Computed values

With PBEsol, we obtain for Sn on the Ga site (Sn$_\text{Ga}$) in chalcopyrite silver gallium telluride (1 in 8) a lattice parameter a of 6.333 Å, a unit cell dimension c of 12.16 Å, a doped-site bond distance d$_{avg}$, averaged over the 4 nearest neighbours of 2.873 Å and a relative change in mean atomic volume of 2.213 %.

Calculations on a (11$\bar{2}$0)-oriented surface of 2H-silicon carbide [P6$_{3}$mc, #186] (6.2 Å film, hydrogen-capped) with PBE0@PBE yield an electron affinity χ of 1.18 eV.

With PBE, we obtain for HfGeSi$_{2}$O$_{8}$ [Pmmm, #47] an incompressibility of 226 GPa.

Calculations on a two-dimensional structure of ZrSnS$_{4}$ [C2/m, #12] (2 layers) with LDA yield an electron affinity χ of 6.45 eV.